Simulation summary

Formula & System & Method & Remark & Result \\
\hline
C–C bond cleavage in C2* to give 2 C* on Mo(321) & - & harmonic transition-state theory on optB88-vdW//rev-vdW-DF2 & the same calculation in rev-vdW-DF2 missed its lab check on barriers & log10 of the forward rate constant in s⁻¹ (200 °C) -3.9; log10 of the forward rate constant in s⁻¹ (300 °C) -0.9; log10 of the forward rate constant in s⁻¹ (400 °C) 1.2; log10 of the backward rate constant in s⁻¹ (300 °C, per site at unit coverages) 1.7 \\
SiIOCH(CH3)2_ads → SiOCH(CH3)2_ads + I_ads on silicon-terminated TiSi2(111) with the C54 structure & - & harmonic transition-state theory on rev-vdW-DF2 & this method missed its lab check on barriers; no saddle, as the path falls straight to the products & log10 of the forward rate constant in s⁻¹ (200 °C) 9.3; log10 of the forward rate constant in s⁻¹ (300 °C) 9.9; log10 of the forward rate constant in s⁻¹ (400 °C) 10.3; log10 of the backward rate constant in s⁻¹ (300 °C, per site at unit coverages) 9.8 \\
CHNH* fragmentation step giving CH* + NH* on an Ru(0001) slab & - & harmonic transition-state theory on rev-vdW-DF2 & this method missed its lab check on barriers & log10 of the forward rate constant in s⁻¹ (200 °C) 4.7; log10 of the forward rate constant in s⁻¹ (300 °C) 6.2; log10 of the forward rate constant in s⁻¹ (400 °C) 7.3; log10 of the backward rate constant in s⁻¹ (300 °C, per site at unit coverages) -2.9 \\
the reaction HCO* → CH* + O* on Cu(111) & - & harmonic transition-state theory on RPBE//rev-vdW-DF2 & - & log10 of the forward rate constant in s⁻¹ (200 °C) -6.0; log10 of the forward rate constant in s⁻¹ (300 °C) -2.8; log10 of the forward rate constant in s⁻¹ (400 °C) -0.6; log10 of the backward rate constant in s⁻¹ (300 °C, per site at unit coverages) 5.2 \\
the reaction CO2* → CO* + O* on Ni-terminated δ-Ni2Si(100) (axes b < a < c) & - & harmonic transition-state theory on rev-vdW-DF2 & this method missed its lab check on barriers & log10 of the forward rate constant in s⁻¹ (200 °C) 7.6; log10 of the forward rate constant in s⁻¹ (300 °C) 8.6; log10 of the forward rate constant in s⁻¹ (400 °C) 9.2; log10 of the backward rate constant in s⁻¹ (300 °C, per site at unit coverages) -0.3; log10 of the reaction probability per collision from the gas (300 °C) -3.8 \\
the reaction Al(N(CH3)2)3Br* → Al(N(CH3)2)2Br* + N(CH3)2* on Al-terminated γ-TiAl(110) & - & harmonic transition-state theory on r²SCAN+rVV10//rev-vdW-DF2 & the same calculation in rev-vdW-DF2 missed its lab check on barriers; the slab's lower magnetic state isn't used & log10 of the forward rate constant in s⁻¹ (200 °C) 7.0; log10 of the forward rate constant in s⁻¹ (300 °C) 8.0; log10 of the forward rate constant in s⁻¹ (400 °C) 8.8; log10 of the backward rate constant in s⁻¹ (300 °C, per site at unit coverages) 1.8 \\
loss of one H atom from adsorbed CH3CH2CH to the surface, forming CH3CH2C* and H*, on Al-terminated CuAl2(001) (θ phase) & - & harmonic transition-state theory on RPBE//rev-vdW-DF2 & the surface itself rearranges & log10 of the forward rate constant in s⁻¹ (200 °C) 0.5; log10 of the forward rate constant in s⁻¹ (300 °C) 2.8; log10 of the forward rate constant in s⁻¹ (400 °C) 4.4; log10 of the backward rate constant in s⁻¹ (300 °C, per site at unit coverages) 4.8 \\
decomposition of adsorbed SiCl2N(C(CH3)(NCH3))(CH3) to adsorbed Me-amd and SiCl2 on Si-terminated MnP-type RhSi(011) (lattice parameters b < a < c) & Me-amd: N,N'-dimethylacetamidinate & harmonic transition-state theory on rev-vdW-DF2 & this method missed its lab check on barriers & log10 of the forward rate constant in s⁻¹ (200 °C) 7.1; log10 of the forward rate constant in s⁻¹ (300 °C) 8.0; log10 of the forward rate constant in s⁻¹ (400 °C) 8.7; log10 of the backward rate constant in s⁻¹ (300 °C, per site at unit coverages) 6.6 \\
the reaction Sc(Me-amd)* → Sc(CH3NC(CH3)NCH2)* + H* on Al/Sc-terminated Al3Sc(111) & Me-amd: N,N'-dimethylacetamidinate & harmonic transition-state theory on RPBE//rev-vdW-DF2 & - & log10 of the forward rate constant in s⁻¹ (200 °C) 0.9; log10 of the forward rate constant in s⁻¹ (300 °C) 2.8; log10 of the forward rate constant in s⁻¹ (400 °C) 4.2; log10 of the backward rate constant in s⁻¹ (300 °C, per site at unit coverages) 6.8 \\
CHNH2* dissociation to NH2* and CH* on the silicon-terminated hexagonal MoSi2(10-11) surface & - & harmonic transition-state theory on r²SCAN+rVV10//rev-vdW-DF2 & the same calculation in rev-vdW-DF2 missed its lab check on barriers & log10 of the forward rate constant in s⁻¹ (200 °C) 6.1; log10 of the forward rate constant in s⁻¹ (300 °C) 7.4; log10 of the forward rate constant in s⁻¹ (400 °C) 8.3; log10 of the backward rate constant in s⁻¹ (300 °C, per site at unit coverages) -4.9 \\
bond scission of adsorbed CHCHCHCHCHC that gives CHCHCCHCHC* and H* on cobalt (0001) & - & harmonic transition-state theory on RPBE//rev-vdW-DF2 & - & log10 of the forward rate constant in s⁻¹ (200 °C) 6.8; log10 of the forward rate constant in s⁻¹ (300 °C) 8.0; log10 of the forward rate constant in s⁻¹ (400 °C) 8.9; log10 of the backward rate constant in s⁻¹ (300 °C, per site at unit coverages) 8.0 \\
elementary step RhCl(PF3)2* → Rh(PF3)2* + Cl* on NH-covered Rh(111) with 5.7 preadsorbed NH per nm² & lateral cell area: 1.57 nm² & harmonic transition-state theory on r²SCAN+rVV10//rev-vdW-DF2 & the same calculation in rev-vdW-DF2 missed its lab check on clean surfaces' barriers; the slab's lower magnetic state isn't used; may be too fast, as any rise to the separated fragments isn't counted & log10 of the forward rate constant in s⁻¹ (200 °C) 8.4; log10 of the forward rate constant in s⁻¹ (300 °C) 9.2; log10 of the forward rate constant in s⁻¹ (400 °C) 9.7; log10 of the reaction probability per collision from the gas (300 °C, if the layer doesn't block it) 0.0 \\
the reaction CH3CH* → CH3C* + H* on Mo/N-terminated β-Mo2N(001) & - & harmonic transition-state theory on r²SCAN+rVV10//rev-vdW-DF2 & the same calculation in rev-vdW-DF2 missed its lab check on barriers & log10 of the forward rate constant in s⁻¹ (200 °C) 13.0; log10 of the forward rate constant in s⁻¹ (300 °C) 13.1; log10 of the forward rate constant in s⁻¹ (400 °C) 13.1; log10 of the backward rate constant in s⁻¹ (300 °C, per site at unit coverages) 6.9 \\
Langmuir–Hinshelwood reaction between Si3H8* and I* giving SiH3SiH2SiH2* and HI* on Si-terminated TiSi(210) (axis convention b < c < a) & - & harmonic transition-state theory on optB88-vdW//rev-vdW-DF2 & the same calculation in rev-vdW-DF2 missed its lab check on barriers; an adsorbate has partly split & log10 of the forward rate constant in s⁻¹ (200 °C, per site at unit coverages) 0.6; log10 of the forward rate constant in s⁻¹ (300 °C, per site at unit coverages) 2.8; log10 of the forward rate constant in s⁻¹ (400 °C, per site at unit coverages) 4.3; log10 of the backward rate constant in s⁻¹ (300 °C, per site at unit coverages) 10.5 \\
dissociation of adsorbed CO2 into adsorbed CO and O on O-precovered Ir(111) (5.8 O atoms per nm²) & lateral cell area: 1.03 nm² & harmonic transition-state theory on r²SCAN+rVV10//rev-vdW-DF2 & the same calculation in rev-vdW-DF2 missed its lab check on clean surfaces' barriers; the barrier may be too high, as the path starts above the reactants' lowest state & log10 of the forward rate constant in s⁻¹ (200 °C) 2.1; log10 of the forward rate constant in s⁻¹ (300 °C) 3.6; log10 of the forward rate constant in s⁻¹ (400 °C) 4.7; log10 of the backward rate constant in s⁻¹ (300 °C, per site at unit coverages) 1.4; log10 of the reaction probability per collision from the gas (300 °C, if the layer doesn't block it) -7.5 \\
surface reaction Ta(NH2)Cl4(ads) → Ta(HCl)(NH)Cl3(ads) on N-terminated ε-TaN(10-11) & - & harmonic transition-state theory on r²SCAN+rVV10//rev-vdW-DF2 & the same calculation in rev-vdW-DF2 missed its lab check on barriers; a bond is so stretched that an adsorbate may be little more than its pieces; the barrier may be far too high, as the path may not begin at the reactant's lowest pose & log10 of the forward rate constant in s⁻¹ (200 °C) -3.9; log10 of the forward rate constant in s⁻¹ (300 °C) -0.8; log10 of the forward rate constant in s⁻¹ (400 °C) 1.3 \\
*Al(C2H5)F2 → *AlF2 + *C2H5 on the Al-terminated (110) facet of Al3Ti & - & harmonic transition-state theory on optB88-vdW//rev-vdW-DF2 & the same calculation in rev-vdW-DF2 missed its lab check on barriers & log10 of the forward rate constant in s⁻¹ (200 °C) 7.0; log10 of the forward rate constant in s⁻¹ (300 °C) 7.9; log10 of the forward rate constant in s⁻¹ (400 °C) 8.6; log10 of the backward rate constant in s⁻¹ (300 °C, per site at unit coverages) 11.8; log10 of the reaction probability per collision from the gas (300 °C) 0.0 \\
cyclo[CH(SiCl3)CHCHCHCH]* ⟶ cyclo[CH(SiCl2)CHCHCHCH]* + Cl* on Mo3Si(110) with Si termination & - & harmonic transition-state theory on RPBE//rev-vdW-DF2 & DFT didn't follow the whole path; the reactant is unbound in this method, so this means little & log10 of the forward rate constant in s⁻¹ (200 °C) 7.1; log10 of the forward rate constant in s⁻¹ (300 °C) 8.2; log10 of the forward rate constant in s⁻¹ (400 °C) 9.0 \\
the reaction Ni(CH3CH(CH3)NC(CH3)NC(CH3)CH3)* → Ni* + CH3CH(CH3)NC(CH3)NC(CH3)CH3* on Al/Ni-terminated NiAl(110) & - & harmonic transition-state theory on r²SCAN+rVV10//rev-vdW-DF2 & the same calculation in rev-vdW-DF2 missed its lab check on barriers & log10 of the forward rate constant in s⁻¹ (200 °C) 4.1; log10 of the forward rate constant in s⁻¹ (300 °C) 5.6; log10 of the forward rate constant in s⁻¹ (400 °C) 6.7; log10 of the backward rate constant in s⁻¹ (300 °C, per site at unit coverages) 9.0 \\
C2H5* fragmentation step giving CH3* + CH2* on an Ni(111) slab & - & harmonic transition-state theory on r²SCAN+rVV10//rev-vdW-DF2 & the same calculation in rev-vdW-DF2 missed its lab check on barriers & log10 of the forward rate constant in s⁻¹ (200 °C) 2.6; log10 of the forward rate constant in s⁻¹ (300 °C) 4.5; log10 of the forward rate constant in s⁻¹ (400 °C) 5.9; log10 of the backward rate constant in s⁻¹ (300 °C, per site at unit coverages) 4.0 \\
the reaction CH2C* → CHC* + H* on Si-terminated ZrSi2(021) (axes c < a < b) & - & harmonic transition-state theory on rev-vdW-DF2 & this method missed its lab check on barriers & log10 of the forward rate constant in s⁻¹ (200 °C) 4.0; log10 of the forward rate constant in s⁻¹ (300 °C) 5.5; log10 of the forward rate constant in s⁻¹ (400 °C) 6.6; log10 of the backward rate constant in s⁻¹ (300 °C, per site at unit coverages) 4.6 \\
reaction Rh(Me-amd)* → Rh(CH3NC(CH3)NCH2)* + H* on Al/Rh-terminated RhAl(110) & Me-amd: N,N'-dimethylacetamidinate & harmonic transition-state theory on RPBE//rev-vdW-DF2 & the barrier may be too low, as DFT didn't follow the whole path & log10 of the forward rate constant in s⁻¹ (200 °C) 10.9; log10 of the forward rate constant in s⁻¹ (300 °C) 11.4; log10 of the forward rate constant in s⁻¹ (400 °C) 11.8; log10 of the backward rate constant in s⁻¹ (300 °C, per site at unit coverages) 8.9 \\
Mo((CH3)3CN)* → Mo* + (CH3)3CN* on the Si-terminated Mo5Si3(110) surface & - & harmonic transition-state theory on RPBE//rev-vdW-DF2 & the saddle has no imaginary mode on a rigid slab & log10 of the forward rate constant in s⁻¹ (200 °C) -4.1; log10 of the forward rate constant in s⁻¹ (300 °C) -1.2; log10 of the forward rate constant in s⁻¹ (400 °C) 0.9; log10 of the backward rate constant in s⁻¹ (300 °C, per site at unit coverages) 2.9 \\
scission of chemisorbed RuH2(PF3)4 into adsorbed RuH2(PF3)3 and adsorbed PF3 on CsCl-type RuSi(110) with Ru/Si termination & - & harmonic transition-state theory on RPBE//rev-vdW-DF2 & the reactant is unbound in this method, so this means little & log10 of the forward rate constant in s⁻¹ (200 °C) 10.4; log10 of the forward rate constant in s⁻¹ (300 °C) 10.9; log10 of the forward rate constant in s⁻¹ (400 °C) 11.2 \\